{"formula": "Cu8P4H", "sg": "Pm-3m, No. 221", "xc": "DFT-r2SCAN", "computed band gap [eV]": 0.00}